formula  case  method  remark  oxygen-17 quadrupolar coupling C_Q [MHz]
amorphous InGaZnO4  O atom (bonded to 1 Ga and 2 Zn; 1.71 Å from the defect) at interstitial H (charge -1; as a hydroxyl; nearest metals Ga at 2.4 Å, Ga at 2.4 Å, Zn at 2.6 Å, Zn at 3.1 Å and Zn at 3.1 Å)  HSE06 on r2SCAN geometries  such values missed their lab check; a learned potential made the glass; metals trap two of the electrons, and in HSE06 such forms are almost never as stable as charge +1; includes a lasting rearrangement of the glass  3.33